DFT results

SevenNet-0 (machine-learned potential) gives a neutral Ga vacancy (site 3 of 5) in Ga5AlAs2Sb4 (Pmm2) (24-atom cell, from the pure elements) a ΔE$_{f}$ of 1.8 eV.
r²SCAN gives the neutral Ge$_\text{Ti}$ defect (site 3 of 3) in Ti$_{3}$GeO$_{8}$ (P2, monoclinic) (24-atom cell, from the pure elements) a ΔE$_{f}$ of 4.9 eV.
PET-OMAD-S (machine-learned potential) predicts that the neutral Ti$_\text{i}$ defect in Ti$_{6}$N$_{2}$O (P$\bar{3}$1m, trigonal) (27-atom cell, from the pure elements) has a ΔE$_{f}$ of 4.7 eV.
HSE06 predicts that the neutral B$_\text{i}$ defect in Ca$_{3}$Ir$_{4}$Ge$_{4}$ (I$\bar{4}$3m, cubic) (33-atom cell, from the pure elements) (remark: doubtful: it includes the strain energy of another functional's geometry) has a ΔE$_{f}$ of 0.7 eV.
PBEsol gives a neutral Sr vacancy in SrGeN2 (P21/c) (32-atom cell, from the pure elements) a ΔE$_{f}$ of 6.1 eV.
r²SCAN gives a neutral As vacancy (3-fold site) in Ba3Au2Zn2As4 (P-3m1) (33-atom cell, from the pure elements) (remark: doubtful) a ΔE$_{f}$ of 2.9 eV.
PBEsol gives the neutral C$_\text{i}$ defect in CuIn$_{4}$ (C2/m, monoclinic) (30-atom cell, In-rich) a ΔE$_{f}$ of 3.0 eV.
HSE06 predicts that a neutral H interstitial in Ba5Mg4In4 (P-1) (26-atom cell, from the pure elements) (remark: doubtful: it includes the strain energy of another functional's geometry) has a ΔE$_{f}$ of -0.7 eV.
AM05 predicts that the neutral V$_\text{Au}$ defect in Ca$_{3}$Mg$_{2}$Au$_{3}$ (P6$_{3}$/mcm, hexagonal) (32-atom cell, from the pure elements) (remark: doubtful: it includes the strain energy of another functional's geometry) has a ΔE$_{f}$ of 1.7 eV.
PET-OMat-S (machine-learned potential) gives a neutral Ge vacancy (site 12 of 14) in Ge7Si (Pm) (64-atom cell, Ge-rich) a ΔE$_{f}$ of 2.3 eV.
rVV10 gives a neutral Se vacancy (4-fold site) in InGaSe3 (C2/m) (30-atom cell, from the pure elements) a ΔE$_{f}$ of 1.6 eV.
rev-vdW-DF2 gives the neutral Sc$_\text{Al}$ defect in L12 ScAl$_{3}$ (Pm$\bar{3}$m, cubic) (32-atom cell, Sc-rich) (remark: doubtful: it includes the strain energy of another functional's geometry) a ΔE$_{f}$ of 0.0 eV.
optPBE-vdW predicts that the neutral Ga$_\text{In}$ defect (next to 3 As and 1 Sb) in In$_{2}$Ga$_{3}$AsSb$_{4}$ (Cm, monoclinic) (30-atom cell, from the pure elements) (remark: doubtful: it includes the strain energy of another functional's geometry) has a ΔE$_{f}$ of -0.2 eV.
LDA predicts that a neutral Te vacancy (6-fold site) in Bi2Sb2S3Te3 (C2/m) (30-atom cell, from the pure elements) (remark: doubtful: it includes the strain energy of another functional's geometry) has a ΔE$_{f}$ of 1.8 eV.
HSE06+D3(BJ) predicts that a neutral Au vacancy (2-fold site) in AuTeH (P-1) (36-atom cell, from the pure elements) (remark: doubtful: it includes the strain energy of another functional's geometry) has a ΔE$_{f}$ of 0.9 eV.
PET-OMAD-S (machine-learned potential) predicts that the neutral V$_\text{Te}$ defect (next to 1 Pt and 2 Sn) in Sn$_{3}$PtS$_{6}$Te$_{2}$ (Cm, monoclinic) (24-atom cell, from the pure elements) has a ΔE$_{f}$ of 0.9 eV.